First-principles data

amorphous SiO2 with 4.1×10¹⁴ OH/cm², (cyclopentadienyl)tris(dimethylamido)hafnium adsorbed on a full inhibitor layer of HCOOH (bound by HCOOH + OH* → CHO2* + H2O; 4.1 per nm²), A = 1.45 nm² per cell by transition-state theory on optB88-vdW//r2SCAN+rVV10 (remark: not checked against measurements; one patch of a glass that a learned potential made; the slab has a lower form; with estimated vibrations) => log10(k_des/s⁻¹) for molecular desorption at 150 °C 9.8, log10(k_des/s⁻¹) for molecular desorption at 250 °C 11.6, log10(k_des/s⁻¹) for molecular desorption at 350 °C 12.8
bare W(110), Mo(CO)6 adsorbed on a full inhibitor layer of acetylacetone (enol) (bound by Hacac → C5H7O2* + ½ H2; 2.7 per nm²), 1.48 nm² cell by transition-state theory on r2SCAN+rVV10 (remark: not checked against measurements; with estimated vibrations) => log10(k_des/s⁻¹) for molecular desorption at 150 °C 12.6
bare Ru(0001), tricarbonyl(trimethylenemethane)ruthenium adsorbed on a full inhibitor layer of butylphosphonic acid (bound by BuPO3H2 → PC4H10O3* + ½ H2; 5.7 per nm²), less one molecule per cell,, 1.57 nm² cell by transition-state theory on optB88-vdW//r2SCAN+rVV10 (remark: not checked against measurements; the reference layer relaxed to a lower form; with estimated vibrations) => log10(k_des/s⁻¹) for molecular desorption at 150 °C 11.6, log10(k_des/s⁻¹) for molecular desorption at 250 °C 12.7
bare TiN(100), tricarbonyl(2,3-dimethylbutadiene)ruthenium adsorbed on a full inhibitor layer of aniline (bound by aniline → C6H6N* + ½ H2; 4.5 per nm²), less one molecule per cell,, 1.78 nm² cell by transition-state theory on optB88-vdW//r2SCAN+rVV10 (remark: not checked against measurements; with estimated vibrations) => log10(k_des/s⁻¹) for molecular desorption at 150 °C 11.5